When Ge substituting for In (next to 2 As and 2 P) in As2 Ga1 In5 P4 (space group No. 115) (sublattice concentration 1/10) is calculated with r2SCAN+SOC, the substitutional energy is 1.51 eV.
When a neutral O vacancy (3-fold site) in BiVO4 (space group Pnna) (48-atom cell) is calculated with GGA-PBEsol, the theoretical E_LUMO − E_HOMO is 0.696 eV.